Computed values

Calculations on trirutile MgSb2O6(100) with a CrB-type NiB(010) overlayer with r2SCAN+rVV10 with HSE06 band edges (remark: this method failed a lab check: a barrier's change between two metals on one substrate) yield a Schottky barrier to the conduction band of 0.137 eV and a Schottky barrier to the valence band of 3.13 eV.
Calculations on cubic BaSnO3(100)/2H-AgAlO2(10-10), lattice match 2 with r2SCAN+rVV10 yield a work of separation of 1.05 J/m^2, a shortest distance across the interface of 1.98 angstrom and an interfacial dipole energy of -0.482 eV.
With r2SCAN+rVV10 with HSE06 band edges, we obtain for orthorhombic SrSnO3(010) with a L21 Co2FeAl(100) overlayer (remark: this method failed a lab check: a barrier's change between two metals on one substrate) a Schottky barrier to the conduction band of 0.547 eV and a Schottky barrier to the valence band of 3.03 eV.
With r2SCAN+rVV10, we obtain for trigonal MgCl2(0001)/hexagonal CaTa4O11(11-20) a shortest distance across the interface of 2.75 angstrom and an interfacial dipole energy of -1.70 eV.
Calculations on fcc Cu(100)/B2 HoMg(100) with r2SCAN+rVV10 yield a work of separation of 2.80 J/m^2, a shortest distance across the interface of 2.57 angstrom and a contact potential difference Φ(Cu) − Φ(HoMg) of 1.54 eV.
With r2SCAN+rVV10, we obtain for P42/mnm MoO2(100) on I-42m Cu2CdSnS4(103) a shortest distance across the interface of 2.04 angstrom and an interfacial dipole energy of 0.869 eV.
With r2SCAN+rVV10 with HSE06 band edges, we obtain for the cubic NaCl(100)/orthorhombic BaNb2O6(001) heterojunction, lattice match 2 a valence-band offset (NaCl minus BaNb2O6) of -0.114 eV and a conduction-band offset (NaCl minus BaNb2O6) of 2.23 eV.
With r2SCAN with HSE06 band edges, we obtain for Si(111) covered by LuSi a Schottky barrier to the conduction band of 0.405 eV and a Schottky barrier to the valence band of 0.714 eV.
Calculations on a Zn0.4375Cd0.5625S0.0625Se0.9375/CdMgS (81.25% Cd) heterostructure on a (001) InP substrate with HSE06+SOC yield a conduction-band offset (Cd0.8125Mg0.1875S minus Zn0.4375Cd0.5625S0.0625Se0.9375) of 0.0250 eV, a valence-band offset (Zn0.4375Cd0.5625S0.0625Se0.9375 minus Cd0.8125Mg0.1875S) of 0.695 eV, a computed bandgap of Zn0.4375Cd0.5625S0.0625Se0.9375 of 1.71 eV and a computed bandgap of Cd0.8125Mg0.1875S of 2.43 eV.
Calculations on ZrN on Ge(110) with r2SCAN with HSE06 band edges (remark: this method failed a lab check: a barrier's change between two nitrides or other such compounds on Si or Ge) yield a Schottky barrier to the conduction band of 0.693 eV and a Schottky barrier to the valence band of -0.0402 eV.
Calculations on orthorhombic V8Ta3TiB8C4 [#65] with PBEsol yield a bulk modulus K of 297 GPa.
Calculations on SiGe(110) covered by TiSi with r2SCAN yield a specific interfacial energy of 1.53 J/m^2.
With r2SCAN+rVV10 with HSE06 band edges, we obtain for PbFCl-type NdOCl(001) with a cubic Fe(100) overlayer (remark: this method failed a lab check: a barrier's change between two metals on one substrate; 4f levels left out) a Schottky barrier to the conduction band of 1.78 eV and a Schottky barrier to the valence band of 4.16 eV.
Calculations on Al0.625Ga0.375N/GaN on GaN(0001) with HSE06+SOC yield a conduction-band offset (GaN minus Al0.625Ga0.375N) of -0.726 eV, a computed bandgap of Al0.625Ga0.375N of 4.31 eV and a computed bandgap of GaN of 3.22 eV.
Calculations on a PbTiO3/NaSbO3 heterostructure on a (001) NaNbO3 substrate with a dielectric-dependent hybrid+SOC yield a valence-band offset (PbTiO3 minus NaSbO3) of 2.09 eV, a computed bandgap of PbTiO3 of 2.35 eV and a computed bandgap of NaSbO3 of 3.48 eV.
With HSE06+SOC, we obtain for a Hg0.3125Zn0.375Cd0.3125S0.375Se0.5Te0.125/Zn0.75Mg0.25S0.3125Se0.125Te0.5625 heterostructure on a (001) InP substrate a conduction-band offset (Zn0.75Mg0.25S0.3125Se0.125Te0.5625 minus Hg0.3125Zn0.375Cd0.3125S0.375Se0.5Te0.125) of 1.17 eV, a valence-band offset (Hg0.3125Zn0.375Cd0.3125S0.375Se0.5Te0.125 minus Zn0.75Mg0.25S0.3125Se0.125Te0.5625) of -0.0711 eV, a computed bandgap of Hg0.3125Zn0.375Cd0.3125S0.375Se0.5Te0.125 of 1.03 eV and a computed bandgap of Zn0.75Mg0.25S0.3125Se0.125Te0.5625 of 2.13 eV.